DFT (LDA) predicts that Ta2SrBa3O9 (P-3m1) (+2% equibiaxial strain in (11-20)) has a mean electron mass of 0.66 m_e.
DFT-PBEsol predicts that NaLiS2 (P63/mmc) (+3% biaxial strain in the (0001) plane) has a mean electron mass of 0.42 m_e.